tetragonal lithium orthovanadate (I-42m)
functional: DFT (PBEsol)
density: 2.68 g/cm³
energy above competing phases: 15 meV/atom

monoclinic H1 Mg16 Na1 Te31 Zn15 (Cm), (111) slab
functional: r2SCAN meta-GGA
surface energy: 0.31 J/m²

KTi17Ta3C14O10 (P-3m1)
functional: r2SCAN meta-GGA
bulk modulus: 102 GPa

GaTi2(PO4)3 (R-3c)
functional: HSE06 hybrid DFT
computed band gap: 3.64 eV